DFT results

orthorhombic Ca(SCN)Cl [Pnma]
functional: r2SCAN meta-GGA
ε_inf: 3.48

Te6O11Cl2 [P21]
functional: r2SCAN meta-GGA
ε_inf: 4.60